DFT results

When AlYF₆ [No. 225] is calculated with r²SCAN0, the theoretical band gap is 10.82 eV. When FeLa₂Sb₄ [No. 115] is calculated with DFT-r2SCAN, the density is 6.80 g/cm³, the energy above competing phases is 58 meV/atom and the cohesive energy is 4.07 eV/atom.